First-principles data

Formula; Space group; Case; Theory; Remark; Result; measured
cubic NiO; Fm-3m, No. 225; -; PBE; not the ground state; "density of states within about 0.2 eV of the Fermi level 0.629 states/eV per atom; mean Fermi velocity 3.424 10⁵ m/s; spin polarisation near the Fermi level 1.21 %; largest spin moment on one atom 1.331 μB"; ordered moment 2 μB (for Ni, bulk)
rhombohedral PbSnSeTe(11-20) slab; R3m, No. 160; film thickness 6.6 Å; HSE06@PBE; -; electron affinity 3.84 eV; -
AgGaS2; -; (110)-oriented film, approximately 8 Å thick, indexed in the unit cell of the ordered structure; r2SCAN; -; ionization energy 6.18 eV; -
ferroelectric LiNbO3(11-20) slab; R3c, No. 161; film thickness 5.2 Å; LDA; doubtful: it includes the strain energy of another functional's geometry; surface energy 1.33 J/m2; -
trigonal MgCdZnO3; P3m1, No. 156; Bi substitutional on Mg (Bi_Mg), -1% biaxial strain in the (0001) plane, 1/4 doping; PET-OMat-S (machine-learned potential); -; substitution energy 5.95 eV; -
rhombohedral BiSbSeTe2; R3m, No. 160; -; SevenNet-l3i5+D3(BJ) (machine-learned potential); -; formation energy -0.24 eV/atom; -
monoclinic Zn2Al5(100) slab; C2/m, No. 12; film thickness 9.4 Å; rev-vdW-DF2; -; density of states within about 0.2 eV of the Fermi level 0.437 states/eV per atom; -
tetragonal Li4CaN2(110) slab; I41/amd, No. 141; film thickness 4.0 Å; PBEsol; -; surface energy 1.60 J/m2; -
trigonal La2ScTl9; P-3m1, No. 164; -; WC; doubtful: it includes the strain energy of another functional's geometry; formation energy -0.33 eV/atom; -
Al3Sb2P; Cmc21; (110) surface, 12.5 Å film; HSE06; -; electron affinity 3.70 eV; -
tetragonal SnSi2Ge3(100) slab; I-4m2, No. 119; 8.2 Å film with H-terminated surfaces; GLLB-SC; -; theoretical smallest direct gap 1.420 eV; -
trigonal PbSn2Se3(11-20) slab; P-3m1, No. 164; film thickness 8.5 Å; PET-MAD-S 1.6 (machine-learned potential); -; surface energy 0.21 J/m2; -
tetragonal BaSrHf2O6(100) slab; I-42m, No. 121; film thickness 11.6 Å; SevenNet-0 (machine-learned potential); -; surface energy 1.16 J/m2; -
zinc-blende InN(110) slab; -; film thickness 7.1 Å; r²SCAN+D3(BJ); -; electron affinity 4.62 eV; InN (P63mc): electron affinity 5.8 eV (approximate value)
monoclinic TaNb2P3(010) slab; Cc, No. 9; film thickness 14.1 Å; PBEsol; -; work function 4.08 eV; -
delafossite CuInO2(10-10) slab; R-3m, No. 166; film thickness 5.8 Å; PBE; -; "mean distance to the nearest neighbour 1.890 Å; distance between the film's outermost nuclei 5.685 Å; shortest distance between two atoms 1.761 Å"; -